Computed values

At the r²SCAN level, Sc2C3N6 in C2/m shows a hole mass (harmonic mean over directions) of 1.216 m_e, a shear modulus (Hill average) of 58.21 GPa, a Young's modulus (Hill average) of 151.3 GPa, a Poisson's ratio (Hill average) of 0.300, a longitudinal speed of sound in a polycrystal of 8.398 km/s and a transverse speed of sound in a polycrystal of 4.492 km/s.
At the r2SCAN+D3(BJ) level, a freestanding sheet of AlPS4 in C2/m (1 layer thick) shows a hole mass (harmonic mean over directions) of 1.190 m_e.